Simulation summary

With PBEsol, we obtain for the band of the symmetric N-C stretch of CH3 bonded to N (2 modes per cell) at the reacting site after the step O-Mo(NMe2)3* → O-MoH(NMe2)2* + MeN=CH2 (earlier: Mo(NMe2)4 binds at O-H and loses NMe2 as HNMe2) on (101) surface of α-cristobalite SiO2 with 4.9 Q³ silanols/nm² (1.6 nm² cell) (remark: not checked against measurements; the product may have lower forms) an infrared intensity I_⊥ (per cell, field perpendicular to the surface plane) of 80 km/mol.